baddeleyite-type hafnium dioxide, C–H defect pair (C<sub>O</sub>–H<sub>i</sub>), O site surrounded by 4 Hf atoms averaging 2.20 Å away, m<sub>tot</sub>(q = 0) = 1 μB, m<sub>tot</sub>(q = -1) = 0 μB, q = 0 not in its ground-state configuration | HSE06 + one-dimensional multiphonon theory (remark: one charge is never the lowest (negative U); such values missed their lab check badly, and real capture can be far faster) | electron trapping cross-section at room temperature, direct multiphonon mechanism, trap charge 0 before capture 4.6e-24 cm² | electron trapping cross-section at 450 K, direct multiphonon mechanism, trap charge 0 before capture 1.2e-22 cm² | direct multiphonon rate coefficient for electron capture at room temperature into the defect with initial charge q = 0 4.3e-17 cm³/s | thermal activation energy of σ<sub>n</sub> near 300 K, electron capture at q = 0 0.18 eV